Simulation summary

| formula | space group | case | functional | remark | result |
|---|---|---|---|---|---|
| FeCo3Ga2 | Cmmm | - | GGA-PBEsol | - | electronic density of states near the Fermi level (within about 0.4 eV) 0.599 states/eV per atom; spin polarization ratio near the Fermi energy -1.43 %; max. atomic spin moment ms 2.737 μ_B |
| CdZn5Se6 | R3 | - | GGA-PBEsol | - | cell volume per atom 23 Å^3/atom |
| GaTeSiAs | - | ultrathin sheet, bilayer, 180° twist, Te on top of As | HSE06+D3 | - | calculated bandgap 1.5 eV |
| ordered CaSi0.5Ge0.5O3 | R-3m | 2/2 superlattice | SCAN | - | effective mass of electrons 0.31 mₑ |
| ZrTiSe2H2Br2 | R3m | 1 + 1 superlattice | TM | - | effective mass of electrons 1.58 mₑ |
| Sr3MgSe4 | P4/mmm | - | PET-MAD-S 1.6 (machine-learned potential) | - | elastic constant C44 25.72 GPa; maximum zone-centre vibrational frequency of the computational cell 228.1 cm-1; Hill-averaged Poisson ratio 0.226; polycrystalline P-wave velocity 4.536 km/s; isotropic aggregate VS 2.700 km/s; Debye temperature ΘD from the average sound velocity 291.2 K |
| ordered Fe3Si0.5Ge0.5 | Pm-3 | 1/1 superlattice | GGA-PBEsol | - | enthalpy of formation -0.2 eV/atom |
| MgVIrZn | F-43m | - | r²SCAN | doubtful: the gap is so narrow that the bands may be crossed or inverted | calculated bandgap 0.1 eV |
| CsRbAgCuTe2 | P3m1 | 1 + 1 superlattice | vdW-DF-cx | - | enthalpy of formation -0.6 eV/atom |
| ordered Zr0.5Ti0.5Te | P-6m2 | 3/3 superlattice | GGA-PBEsol | - | cell volume per atom 22 Å^3/atom |
| ordered GaBiSe0.5S0.5 | Cm | 1/1 superlattice | rSCAN | - | calculated bandgap 0.5 eV |
| TiNi2Si2 | I4/mmm | - | DFT-LDA | doubtful: it includes the strain energy of another functional's geometry | enthalpy of formation -0.7 eV/atom |